Calculated properties

At the DFT-r2SCAN level, a film of a-Hf0.8Si0.2O2 on ML WSe2 (remark: a learned potential made the glass; this method failed its lab check) shows a density of the insulating layer of 7.285 g/cm3 and a high-frequency dielectric constant of the insulator of 3.510.
According to DFT-r2SCAN, a film of a-Ga2Zr2O7 on GaN (remark: a learned potential made the glass) has a density of the insulating layer of 4.960 g/cm3 and a high-frequency dielectric constant of the insulator of 3.834.